Calculated properties

Calculations on GaTcI<sub>3</sub>Cl<sub>4</sub> in P2<sub>1</sub>/m with r2SCAN+rVV10 yield a maximum atomic magnetic moment μ<sub>max</sub> of 2.01 μ_B, a saturation magnetic polarisation J<sub>s</sub> of 0.00 T and a lowest energy among non-FM spin configurations, referenced to FM of -202 meV per magnetic atom. Calculations on Mn<sub>3</sub>(AsO<sub>4</sub>)<sub>2</sub> in C2/m with r2SCAN+U yield a maximum atomic magnetic moment μ<sub>max</sub> of 4.30 μ_B, a saturation magnetic polarisation J<sub>s</sub> of 0.00 T and a lowest energy among non-FM spin configurations, referenced to FM of -44 meV per magnetic atom. Calculations on Rb<sub>4</sub>Fe<sub>4</sub>O<sub>7</sub>F<sub>2</sub> in P321 with r2SCAN meta-GGA yield a maximum atomic magnetic moment μ<sub>max</sub> of 3.51 μ_B, a saturation magnetic polarisation J<sub>s</sub> of 0.00 T and a lowest energy among non-FM spin configurations, referenced to FM of -445 meV per magnetic atom. Calculations on Pb<sub>2</sub>NiWO<sub>6</sub> in R3 with r2SCAN+U yield a maximum atomic magnetic moment μ<sub>max</sub> of 1.72 μ_B, a saturation magnetic polarisation J<sub>s</sub> of 0.00 T and a lowest energy among non-FM spin configurations, referenced to FM of -10 meV per magnetic atom. Calculations on V<sub>2</sub>F<sub>9</sub> in P1 with r2SCAN meta-GGA (remark: the magnetic order is undecided) yield a maximum atomic magnetic moment μ<sub>max</sub> of 0.39 μ_B, a saturation magnetic polarisation J<sub>s</sub> of 0.08 T and a lowest energy among non-FM spin configurations, referenced to FM of 1 meV per magnetic atom. With r2SCAN+rVV10, we obtain for MnSnF<sub>8</sub> in Cmmm a maximum atomic magnetic moment μ<sub>max</sub> of 2.31 μ_B, a saturation magnetic polarisation J<sub>s</sub> of 0.00 T and a lowest energy among non-FM spin configurations, referenced to FM of -1 meV per magnetic atom. Calculations on NaLaBiFeO<sub>6</sub> in P2<sub>1</sub> with r2SCAN+U yield a maximum atomic magnetic moment μ<sub>max</sub> of 3.90 μ_B, a saturation magnetic polarisation J<sub>s</sub> of 0.00 T and a lowest energy among non-FM spin configurations, referenced to FM of -46.9 meV per magnetic atom. With r2SCAN+U, we obtain for Li<sub>2</sub>Ni<sub>3</sub>SnO<sub>8</sub> in C2/m a maximum atomic magnetic moment μ<sub>max</sub> of 0.98 μ_B, a saturation magnetic polarisation J<sub>s</sub> of 0.16 T and a lowest energy among non-FM spin configurations, referenced to FM of 4 meV per magnetic atom. Calculations on RbScI<sub>3</sub> in Pnma with r2SCAN+rVV10 (remark: the magnetic order is undecided) yield a maximum atomic magnetic moment μ<sub>max</sub> of 0.74 μ_B, a saturation magnetic polarisation J<sub>s</sub> of 0.06 T, a magnitude of the spin polarisation of the Fermi-level density of states of 100 % and a lowest energy among non-FM spin configurations, referenced to FM of 1.2 meV per magnetic atom. With r2SCAN meta-GGA, we obtain for LiCuO2 in Fd-3m a maximum atomic magnetic moment μ<sub>max</sub> of 1.01 μ_B and a saturation magnetic polarisation J<sub>s</sub> of 0.68 T. With r2SCAN meta-GGA, we obtain for NiFe<sub>2</sub>O<sub>4</sub> in Pmma a maximum atomic magnetic moment μ<sub>max</sub> of 3.73 μ_B, a saturation magnetic polarisation J<sub>s</sub> of 0.00 T and a lowest energy among non-FM spin configurations, referenced to FM of -266 meV per magnetic atom. As measured, NiFe2O4 (Fd-3m) has an ordered moment of 4.73 μB (for Fe, octahedral site, neutron diffraction). As measured, NiFe2O4 (spinel, Fd-3m) has a saturation magnetisation of 0.339 T (298 K). Calculations on ThMn<sub>3</sub>CoB in P6/mmm with r2SCAN meta-GGA yield a maximum atomic magnetic moment μ<sub>max</sub> of 2.91 μ_B, a saturation magnetic polarisation J<sub>s</sub> of 1.31 T, a magnitude of the spin polarisation of the Fermi-level density of states of 32 % and a lowest energy among non-FM spin configurations, referenced to FM of 51 meV per magnetic atom.